Computed values

* trigonal CaMg$_2$Sb$_2$ (P-3m1): HSE calculated least direct gap 2.06 eV, calculated band gap with spin-orbit coupling 1.14 eV, calculated least direct gap with spin-orbit coupling 1.88 eV
* CsMoBr6 (C2/c): HSE calculated least direct gap 1.01 eV